With r²SCAN+SOC, we obtain for the (001) surface of Ta5NbMo6 (Immm) (20.3 Å film) a calculated band gap E$_g$ of 0.00 eV.